the gas-phase dissociative ionization e⁻ + NEtMe → CH3CH2NCH2⁺ + H + 2 e⁻, parent molecule: ethylmethylaminyl radical; PBE0-D3(BJ)//ωB97X-D3(BJ) (remark: not checked against measurements); 0 K thermochemical limit for the reaction 10.24 eV
Br⁻ + AsBr2⁺ ion-pair channel of gas-phase AsBr3 under electron impact; CCSD(T)//ωB97X-D3(BJ) (remark: not checked against measurements); 0 K thermochemical limit for the reaction 7.60 eV
cluster of 6 cobalt atoms on an octahedrally coordinated (1T) HfS2 monolayer, lowest form found, unreacted with the surface; HSE06+D3(BJ)//r2SCAN+rVV10 (remark: the same calculation in r2SCAN+rVV10 missed its lab check; a larger cell may hold a lower, longer shape; rests on an intact structure that is metastable against reacting with the surface); binding energy per atom relative to isolated adatoms (positive = bound) -0.15 eV; cluster binding energy per atom with respect to atoms in vacuum (> 0 if bound) 2.44 eV; E_4 + E_2 − EN (adsorbed clusters, N the total number of atoms) 0.19 eV
a-SiO2/a-InGaZnO4 stack (model 2), Zn atom (bonded to 4 O at 1.97 to 2.06 Å; 2.5 Å from the defect's centre; 2.1 Å into the amorphous InGaZnO4 from the interface) at interstitial H (charge +1; 0.1 Å into the amorphous InGaZnO4 from the interface) in a stack; HSE06 hybrid DFT (remark: one small model of the interface); IAO atomic charge of zinc in the electronic ground state 1.53 e
wz-AlN:Mg,Sn with 12.5% Mg and 12.5% Sn as percentages of all cation sites, stress-free, one quasi-random Al36Mg6Sn6N48 cell, uniform polarization reversal through the layered hexagonal structure; DFT-LDA (remark: not checked against measurements); activation barrier for ferroelectric switching 187.3 meV per formula unit; E_reversed − E_initial (dopants fixed in place) -6.6 meV per formula unit; half of the polarisation reversal 2P_s along the c-axis 128.9 μC cm⁻²
amorphous 2:2:1 indium-gallium-zinc oxide, O atom (bonded to 1 In, 1 Ga and 1 Zn; 3.27 Å from the defect) at interstitial H (charge -1; as a hydroxyl; nearest metals Zn at 2.5 Å, In at 2.7 Å, Zn at 2.7 Å, In at 3.0 Å and Ga at 3.1 Å); r2SCAN meta-GGA (remark: not checked against measurements; a learned potential made the glass; metals trap two of the electrons, and in HSE06 such forms are almost never as stable as charge +1; without the cell's charged background, about 0.2 eV higher per unit of positive charge; with the core hole its sign may differ); initial-state chemical shift of the O 1s binding energy from its mean in the defect-free film -0.91 eV; initial-state contribution to the O 1s binding energy shift, referenced to the same atom with no defect present -0.69 eV
BeO [P63mc], inversion domain boundary of the type IDB* on (10-10), under 2% tensile biaxial strain in the plane, repeated every 30 Å; HSE06 on r2SCAN geometries (remark: not checked against measurements); computed bandgap of the fault-free crystal 9.136 eV
amorphous Ta2O5 surface with an OH density of 4.7 nm⁻², methoxo(methyl)bis(methylcyclopentadienyl)hafnium adsorbed, 1.27 nm² cell; HSE06-D3(BJ)//r2SCAN+rVV10 (remark: not checked against measurements; one patch of a glass that a learned potential made; the adsorbed molecule has a nearly broken bond; the slab has a lower form); energy change on adsorption of the intact molecule (negative if bound) -2.12 eV
ZnO, complex of substitutional N on the O site and substitutional S on the O site, charge -1; r2SCAN meta-GGA; Zn Bader charge (one atom, 1.2 Å from the defect center) 1.11 e; Zn Bader charge (mean of 2 atoms, 2.5 Å from defect centre) 1.20 e; Zn Bader charge (one atom, 2.7 Å from the defect center) 1.18 e; Zn Bader charge (one atom, 2.8 Å from the defect center) 1.19 e; O Bader charge (mean of 2 atoms, 2.9 Å from defect centre) -1.27 e; Zn Bader charge (one atom, 3.4 Å from the defect center) 1.19 e
TS for the gas-phase reaction of HCl with Si(NH2)4 to give NH3 and SiCl(NH2)3, singlet path, step 1 of 2; second reactant: a molecular model of an amino group; surface modeled: silicon nitride; ωB97X-D3(BJ); length of the H–Cl bond that is cleaved in the reaction 1.46 Å; H-Cl MBO (bond broken on reaction) 0.68; length of the Si–N bond that is cleaved in the reaction 1.78 Å; Si-N MBO (bond broken on reaction) 0.96; H-N bond distance (bond that forms during the reaction) 1.41 Å; bond order (Mayer) of the H–N bond formed on going from reactants to products 0.31
second intermediate formed during Si–N scission of Si(NH2)2F-NHSiH3 (Si3N4 cluster model) by aqueous H3PO4, 6 further explicit waters, etchant at 1 mol/L, associative path; at this point: adduct; ωB97M-V/SMD//B3LYP-D4; Wiberg bond index of the Si–N bond to the leaving group 0.82; central Si atomic charge (IAO) 1.85 e; IAO atomic charge on the departing N atom -1.19 e; WBI(Si–O, new bond) 0.66
rutile TiO2 with 1 Mg for Ti and 1 O vacancy in 8 formula units, lowest arrangement found, (101) film clamped to the lattice of RuO2, space group P1; GGA-PBEsol (remark: not checked against measurements; for one orientation of the dopants); energy cost of straining the stress-free cell 23.4 meV per formula unit; average in-plane normal stress (positive in tension) -5.8 GPa; strain applied to the film plane via the basal-plane lattice parameter (tension positive) -3.11 %; in-plane strain imposed via lattice parameter c (positive = tensile) 4.05 %
IrAl [Pm-3m], free-standing 0.48 nm diameter [100] nanowire, 4 atoms per repeat, as Al2Ir2; PBEsol on rescaled r2SCAN geometries; maximum atomic magnetic moment 0.42 Bohr magnetons; lowest site magnetic moment (largest moment taken as positive) -0.01 Bohr magnetons; net total of the atom-resolved magnetic moments (4-atom cell) 0.82 Bohr magnetons
amorphous TiO2 surface with an OH density of 4.1 nm⁻², reaction O-H* + Ru(EtCp)(dmpd) → O-Ru(dmpd)* + EtCpH (Ru(EtCp)(dmpd) = (2,4-dimethylpentadienyl)(ethylcyclopentadienyl)ruthenium), 1.46 nm² cell; rev-vdW-DF2//r2SCAN+rVV10 (remark: r2SCAN+rVV10 missed its lab check on barriers; one patch of a glass that a learned potential made); activation energy from the adsorbed state 1.54 eV; transition-state energy referenced to the reactants at infinite separation 0.27 eV
the aqueous cleavage of the Nb-N bond of NbO(OH)2-NHNbO(OH)2 (a cluster model of the oxidised surface of a nitride of Nb) by HF2⁻, 3 further explicit waters, etchant at 1 mol/L, a path on which the metal first binds the new group; ωB97M-V/C-PCM//B3LYP-D4 (remark: this method missed its lab check; includes the metal's uptake of water; the metal may hold too few waters; forms with a further bridge, which can be much lower, were left out); complexation free energy at 25 °C (reactant complex minus separated reactants) -69.5 kJ/mol; Gibbs free energy change at 25 °C from the separated reactants to transition state 1 (Nb-F bond-forming step) -19.5 kJ/mol; Gibbs free energy of the first intermediate (bond intact, new non-water ligand on the metal) relative to the separated reactants at 25 °C -124.5 kJ/mol; relative free energy of TS2 at 25 °C (Nb-F bond formation, separated reactants taken as zero) -121.4 kJ/mol; G_rel of intermediate 2 after coordination of a new non-water ligand to the metal and before bond cleavage (25 °C, reference: separated reactants) -131.6 kJ/mol; relative Gibbs energy of the post-reaction complex (25 °C, separated reactants as zero) -137.2 kJ/mol
beta-MgAgSb [P4/nmm, #129], r2SCAN structure; GGA-PBEsol; ⟨vF⟩ 6.89 ×10⁵ m/s
gaseous RuO2(OH)2⁺, doublet, cation of: dihydroxodioxoruthenium; ωB97X-D3(BJ); shortest centre–ligand Ru–O bond distance 1.615 Å; maximum centre-to-ligand Ru–O distance 1.794 Å; smallest ∠(O–Ru–O) 103 deg; max. bond angle O-Ru-O 116 deg
step in which surface-bound Al(CH3CH(CH2)CH3)2 and TiCl4 react to leave Al(CH3CH(CH2)CH3)2Cl and TiCl3 bound to the aluminum-terminated (110) face of gamma-TiAl; harmonic transition-state theory on RPBE//rev-vdW-DF2 (remark: may include the slab's own magnetism; the program warned about an electronic state); log10 of the reverse reaction rate per site in s⁻¹ at unit coverages and 300 °C 10.6
a-MoO3 surface (4.1 OH nm⁻²) representing the native oxide of molybdenum, reaction Ru(chd)(CO)3 → Ru(chd)(CO)2* + CO (Ru(chd)(CO)3 = tricarbonyl(1,3-cyclohexadiene)ruthenium), 1.46 nm² cell, gas at 10 Pa; transition-state theory on HSE06-D3(BJ)//r2SCAN+rVV10 (remark: r2SCAN+rVV10 missed its lab check on sticking probabilities; an electron probably moves on adsorption; from a constrained structure, not a true saddle; one patch of a glass that a learned potential made; with estimated vibrations); Arrhenius activation energy at 250 °C, relative to the adsorbed state 1.05 eV; log10[k(250 °C)/s⁻¹] for the adsorbed precursor state reacting 2.4
gas-phase dissociative electron attachment e⁻ + AlCl2(OtBu) → AlCl2⁻ + OtBu; r2SCAN-D4//ωB97X-D3(BJ) (remark: not checked against measurements); 0 K thermochemical limit for the reaction 2.58 eV
NiAs-type IrSn; r2SCAN meta-GGA (remark: not checked against measurements); specific Sharvin conductance, (0001) plane 0.608 ×10¹⁵ S/m²; specific Sharvin conductance, (10-10) plane 0.730 ×10¹⁵ S/m²; specific Sharvin conductance, (11-20) plane 0.717 ×10¹⁵ S/m²; specific Sharvin conductance, (10-11) plane 0.686 ×10¹⁵ S/m²; mean ballistic G/A, averaged over all planes 0.673 ×10¹⁵ S/m²
one Ga atom on free-standing monolayer h-BN with a Stone-Wales defect, where it lands from above; r2SCAN+rVV10 (remark: the atom heals the defect); atoms-in-molecules (AIM) charge on Ga 0.32 e; μ_Ga (Hirshfeld) 0.42 Bohr magnetons; net magnetic moment (spin) 1 Bohr magnetons; shortest gallium–boron distance 2.49 Å; shortest gallium–nitrogen distance 2.56 Å
rock salt AlN with Sc on 12.5% of the cation sites, stress-free, one quasi-random Al42Sc6N48 cell; GGA-PBEsol (remark: the same calculation in HSE06 missed its lab check); computed electronic band gap (counting any defect levels) 2.52 eV
beta′-CuZn, averaged over orientations, single crystal with fully diffuse surfaces; RPBE + a Boltzmann size-effect model (remark: not checked against measurements; its bulk resistivity comes from a calculation that missed its lab check); 295 K resistivity of a 5 nm-thick film 11.8 μΩ-cm; 295 K resistivity of a 10 nm-thick film 8.53 μΩ-cm; 295 K resistivity of a 20 nm-thick film 6.73 μΩ-cm; 295 K resistivity of a 50 nm-thick film 5.62 μΩ-cm